With r²SCAN, we obtain for Al3C2Zr5 (space group Pmmn, #59) an E_f of -0.68 eV/atom.
With r2SCAN+rVV10, we obtain for Bi2NbO5 (space group P2/c, #13) an E_f of -2.02 eV/atom.
With r2SCAN+rVV10, we obtain for La3Nb5Se13 (space group C2/m) (no spin) an E_f of -1.53 eV/atom.
Calculations on FeTa2Te6 (space group C2/m, #12) with r2SCAN+rVV10 yield an E_f of -0.31 eV/atom.
Calculations on AlMo3O6 (space group R-3, #148) with r²SCAN yield an E_f of -2.19 eV/atom.
With r2SCAN+rVV10, we obtain for PtCu2P2 (space group I4/mcm) an E_f of -0.17 eV/atom.
With r2SCAN+rVV10, we obtain for BrInPb3Se3 (space group Pm-3m, #221) an E_f of -0.54 eV/atom.
Calculations on Co3V5Y (space group R-3m, #166) with r²SCAN yield an E_f of 0.12 eV/atom.
Calculations on CoGe2MnNi2 (space group P-3m1, #164) with r²SCAN yield an E_f of -0.25 eV/atom.
With r2SCAN+rVV10, we obtain for Al2S3 (aluminium sulphide) (space group R3m, #160) (spin polarization neglected) an E_f of -1.24 eV/atom. Measurements on Al2S3 (P61) find a formation enthalpy of -172.9 kcal/mol (298 K, combustion microbomb calorimetry).
Calculations on MnO4Pt (space group I41md, #109) with r²SCAN yield an E_f of -1.30 eV/atom.
With r²SCAN, we obtain for Ni4GeSi3 (space group Pm) an E_f of -0.41 eV/atom.
With r2SCAN+rVV10, we obtain for InCr2BS6 (space group Pna21) an E_f of -0.79 eV/atom.
With r²SCAN, we obtain for Nb5B2N2 (space group Cmmm) an E_f of -0.92 eV/atom.
Calculations on C2MoRe3 (space group P-6m2, #187) with r²SCAN yield an E_f of -0.09 eV/atom.
Calculations on Ga2Mn3Si4 (space group Cmcm, #63) with r²SCAN yield an E_f of -0.19 eV/atom.
Calculations on GeSSe3 (space group P1, #1) with r2SCAN+rVV10 yield an E_f of -0.09 eV/atom.
With r²SCAN, we obtain for Mg3Ru2In5 (space group P21) an E_f of -0.10 eV/atom.
Calculations on BCoMn (space group Ima2, #46) with r²SCAN yield an E_f of -0.29 eV/atom.
Calculations on Zn3Sb2P4 (space group P21/c) (no spin) with r2SCAN+rVV10 yield an E_f of -0.18 eV/atom.
Calculations on GdO (gadolinium(II) oxide) (space group P4/mmm, #123) with r²SCAN yield an E_f of -2.86 eV/atom.
Calculations on Co7H (space group R-3m, #166) with r²SCAN yield an E_f of 0.03 eV/atom.
With r²SCAN, we obtain for GaHfN (space group Pmn21) an E_f of -1.20 eV/atom.
With r²SCAN, we obtain for Co2IrMn (space group P4mm, #99) an E_f of -0.15 eV/atom.